DFT results

Q: What does r2SCAN+rVV10 give for the (112) surface of scheelite SrWO4 (I41/a)?
A: The surface energy is 0.8 J/m2.

Q: What does VASP (PBEsol) give for aluminum-doped 4H-SiC with a doping concentration of 10^20.7 cm⁻³, grown at 2200 °C and anion share 1?
A: The log10 of the holes per cm³ is 20.70, the log10 of the compensating charge per cm³ is 17.66 and the supersaturation is -0.00406 eV.

Task: estimate the r2SCAN+rVV10 result for Th2COSe (P6_3mc, No. 186).
Answer: net magnetic moment 0.0 μB/atom

Task: estimate the r²SCAN result for Ti7N8 (Fm-3m, No. 225).
Answer: theoretical band gap 0.0 eV

Task: estimate the r²SCAN result for the (31-3) face of HfZr2 (C2/m, No. 12).
Answer: work function 3.8 eV

Task: estimate the VASP (PBE) result for Au deposited at 365 K and 0.2 ML/s on Pd(100) under +2% strain.
Answer: terrace barrier 0.644 eV, descent barrier 0.518 eV, log10 of the islands per cm² 12.70, seed left bare at 1 ML 2.87 % and atoms swapped into the seed 0.8 %

Q: What does r2SCAN+rVV10 give for Na3InCl6 (P2_1/c, No. 14)?
A: The volume is 23 Å³/atom.

Task: estimate the r²SCAN result for Ta2RuPtSn2 (P-4m2, No. 115).
Answer: density 12.48 g/cm³, energy above competing phases 5 meV/atom and cohesive energy 6.20 eV/atom

Task: estimate the VASP (PBE) result for NV⁻ in 3C-SiC (cap: C, side: Sn, back: Sn) at strain ε = (0, +2, +2)%.
Answer: zero-field splitting D 1777 MHz, rhombic splitting E 113 MHz, contact coupling a of ¹³C at C1 99.3 MHz and dipolar coupling b of ¹³C at C1 15.8 MHz

Q: What does r²SCAN give for Cu2InNbSe4 (Ama2, No. 40)?
A: The density is 5.12 g/cm³, the energy above competing phases is 91 meV/atom and the cohesive energy is 3.92 eV/atom.

Q: What does HSE06 give for NaAlTe2 (I-42d, No. 122)?
A: The theoretical least direct gap is 3.08 eV.

Q: What does r2SCAN+rVV10 give for GdIBrCl (Cmc2_1, No. 36) (remark: the magnetic order is undecided)?
A: The net magnetic moment is 1.8 μB/atom.

Q: What does r²SCAN give for the (001) face of CaDySi2 (Pmmn, No. 59)?
A: The work function is 2.0 eV.

Task: estimate the VASP (PBEsol with hybrid band edges) result for germanium containing 10^20 gallium atoms per cm³, grown in a 10^0 bar hydrogen atmosphere at 900 °C and then heat-treated at 725 °C.
Answer: log10 of the holes per cm³ 20.00 and log10 of the solubility per cm³ 20.67

Task: estimate the r2SCAN+rVV10 result for BaAsO2I (Cmcm, No. 63).
Answer: net magnetic moment 0.0 μB/atom

Q: What does DD-RSH-CAM with spin-orbit coupling give for TlBiCl6 (C2, No. 5)?
A: The theoretical band gap is 4.0 eV.

Task: estimate the vdW-DF-cx result for Tl2SnO3 (C2/m).
Answer: volume 19 Å³/atom

Task: estimate the r²SCAN result for Mg4Cu3Sb4 (P-43m, No. 215).
Answer: theoretical band gap 0.0 eV

Q: What does r²SCAN give for NaB2AsO6 (R-3, No. 148)?
A: The net magnetic moment is 0.0 μB/atom.

Q: What does r²SCAN give for Ni2ZnGe2 (P-3m1, No. 164)?
A: The formation energy is -0.2 eV/atom.

Q: What does r2SCAN+rVV10 give for CsSrAl5Sn (P4/nmm, No. 129)?
A: The volume is 26 Å³/atom.

Q: What does our DFT code (r2SCAN) give for ZnTe grown at 1000 °C (anion share 0.22) with P at a doping level of 10^18 cm⁻³?
A: The log10 of the holes per cm³ is 18.21, the acceptor level is 0.0447 eV, the log10 of the solubility per cm³ is 20.43 and the supersaturation is -1.19 eV.

Task: estimate the r²SCAN result for Ge3As2 (C2/m, No. 12).
Answer: theoretical least direct gap 0.38 eV

Q: What does r2SCAN+rVV10 give for the (0001) surface of AcPtSn (P63/mmc)?
A: The surface energy is 1.2 J/m2.

Q: What does PBE give for the (001) face of Hg5In5As6Se4 (P-4m2, No. 115)?
A: The work function is 5.4 eV.

Q: What does PBE give for the (001) face of Th3S2 (I4/mmm, No. 139)?
A: The work function is 2.9 eV.

Q: What does r²SCAN give for SiB2O5 (C2)?
A: The hole self-trapping energy is 0.86 eV and the depth of the self-trapped hole's level is 2.25 eV.

Q: What does r²SCAN give for the (101) face of La2Ni2Si (I4/mmm, No. 139) (spin-restricted)?
A: The surface energy is 0.4 J/m2.

Q: What does r²SCAN give for the (110) face of B2 HfPt (Pm-3m, No. 221)?
A: The surface energy is 1.5 J/m2.

Q: What does r²SCAN give for RbBaNbS4 (Pnma, No. 62)?
A: The density is 3.51 g/cm³, the energy above competing phases is -47 meV/atom and the cohesive energy is 4.71 eV/atom.

Task: estimate the r²SCAN result for NiCu2Zn (P4/mmm, No. 123).
Answer: formation energy -0.1 eV/atom

Q: What does r²SCAN give for LiYS2 (R-3m, No. 166)?
A: The density is 3.25 g/cm³, the energy above competing phases is -46 meV/atom and the cohesive energy is 5.02 eV/atom.